Al₆PAs₅ in #115, at 1 GPa by TM → volume per atom 21.9 Å^3/atom
Nb₂TaMo₃ in #99 by HSE06 → minimum optical phonon frequency ω_min at the Γ point (imaginary modes negative) 71.28 cm^-1
Y₃PtAl₃Sn₂ in #189 by MACE-MPA-0 (machine-learned potential) → enthalpy of formation -0.80 eV per atom
LiFeF4 in Cmmm, -0.8% uniaxial strain along [100] by r2SCAN → max. Γ phonon freq. (computed cell) 554.9 cm^-1, largest on-site spin moment 4.111 μ_B, strain energy per atom 0.383 meV/atom, uniaxial stress (tension positive) -1.450 GPa
CdSe in #136 by r2SCAN (remark: doubtful) → 300 K lattice thermal conductivity (LTC) transverse to the c axis 2.502 W/(m K); vs lab value: CdSe (hexagonal, point group 6mm, P63mc): thermal conductivity = 6.2 W/(m K) (single crystal, in the basal plane, 293 K)
Sr₃InO in #221 by revTPSS → volume per atom 28.1 Å^3/atom
ordered Cs₀.₅Rb₀.₅HBr₂ in #97, on the lattice of CsRbH2Cl4 by LAK → computed band gap 5.19 eV
Li2AgPSe2S2 in Fmm2 by r2SCAN+D4 → enthalpy of formation -0.75 eV per atom
BaTiN₂ in #129 by DD-r2SCANH → computed smallest valence-to-conduction band gap at the same k-point 1.917 eV
TlNbO₃ in #99 by SevenNet-0 (machine-learned potential) → volume per atom 17.4 Å^3/atom
ordered In₀.₅Ga₀.₅S₀.₇₅Se₀.₂₅ in #156, at 1.5 GPa by rVV10 → minimum optical phonon frequency ω_min at the Γ point (imaginary modes negative) 24.67 cm^-1
NaCaCdBi in #216 by PET-OMAD-S (machine-learned potential) → B0 31 GPa